Task: estimate the HSE06 on r²SCAN geometries result for a Zn atom (bonded to 4 O; 2.34 Å from the defect) at an O vacancy holding one H (charge -1; as H on metal; the missing O was bonded to 1 In, 1 Ga and 2 Zn; nearest metals Zn at 1.5 Å, Ga at 1.7 Å, Zn at 2.0 Å, In at 2.6 Å and Ga at 3.5 Å) in amorphous InGaZnO_x (In/Ga/Zn molar ratio 1/3/6) (remark: such values missed their lab check; a learned potential made the glass; metals trap two of the electrons, and in HSE06 such forms are almost never as stable as charge +1).
Answer: quadrupole coupling C_Q of ⁶⁷Zn -22.9 MHz

Task: estimate the r²SCAN+rVV10 result for the band of the N-H stretch of NH bonded to two Si (2 modes per cell) at the reacting site after the step N-H* + HfCl4 → N-HfCl3* + HCl on β-phase Si3N4 (10-10) surface with areal densities of 4.5 NH2/nm² and 4.5 NH/nm² (supercell cross-section 1.3 nm²) (remark: not checked against measurements; the product may have lower forms).
Answer: infrared intensity (per cell, field normal to the surface) 7.3 km/mol

Task: estimate the PBEsol ΔSCF on r²SCAN+rVV10 geometries result for a C atom (bonded to 3 H and C; one of 2 alike) of intact adsorbed iPrOH on pristine β-Ga2O3(010) (θ = 0.73 nm⁻²) (remark: not checked against measurements; the surface is metastable, as it has a lower form).
Answer: core-level C 1s binding-energy shift (relative to C bonded to 3 H and C in gaseous iPrOH, a mean over 2 such atoms) 0.03 eV

Q: What does transition-state theory on ωB97M-V//r²SCAN+rVV10 give for the reaction CH3* + H* → CH4(g) (recombinative desorption) at two bonded surface atoms (B-CH3 and N-H) on otherwise clean GaN(10-10) surface (periodic surface cell, 1.32 nm²) (remark: r2SCAN+rVV10 missed its lab check on barriers)?
A: The log10 of the rate constant of crossing the barrier in s⁻¹ (700 °C) is 2.3, the log10 of the rate constant of crossing the barrier in s⁻¹ (900 °C) is 4.2 and the log10 of the rate constant of crossing the barrier in s⁻¹ (1100 °C) is 5.6.

Task: estimate the HSE06 result for the C–C complex (CO–CO) in alpha-aluminum(III) oxide in R-3c, rhombohedral (charge -1, spin 1/2, about C1 symmetry, nucleus: Al with 3 O at 1.79 to 1.84 Å and 2 C at 1.93 to 1.95 Å, 1.95 Å from the atom with the most spin) (remark: the isotropic part lacks core polarization).
Answer: principal ²⁷Al hyperfine value (smallest in size) -13.7 MHz, principal ²⁷Al hyperfine value (middle in size) -15.2 MHz and principal ²⁷Al hyperfine value (largest in size) 31.9 MHz

Task: estimate the HSE06-D3(BJ)//r²SCAN+rVV10 result for the reaction BH2* + H* → BH* + H2(g) (elimination from an adsorbed fragment; the group's H leaves with the other site's H) at two neighbouring atoms of a step's edge (Si-BH2 and Si-H) on otherwise H-covered Si(001)-2×1 with unrebonded SB steps (4.73 nm² cell) (remark: not checked against measurements; other bonds change too; the path's product lies well above the lowest).
Answer: reaction energy (to the separated products) 2.47 eV, reaction energy (to the adsorbed products, before desorption) 2.39 eV and desorption energy of the gaseous product 0.08 eV

Task: estimate the rev-vdW-DF2//r²SCAN+rVV10 result for the ligand transfer F* + TiCl4 → Cl* + TiFCl3, which hands Cl to a top Al atom (originally bonded to 5 F) on α-AlF3(11-20) (1.39 nm^2 surface supercell) (remark: r2SCAN+rVV10 missed its lab check on barriers; a higher saddle may lie on the way; a lower path may exist; a more strongly bound state lies off this path).
Answer: overall barrier (largest rise from any state to a later one, desorption included) 1.31 eV

Q: What does rev-vdW-DF2//r²SCAN+rVV10 give for the reaction S(g) → S(surface) on initially bare Au(100), after adsorbing 5.9 S per nm² (1.34 nm² cell) (remark: r2SCAN+rVV10 missed its lab check; a rebuilt layer, which a real surface needn't reach)?
A: The mean reaction energy (from zero up to this coverage) is -3.64 eV.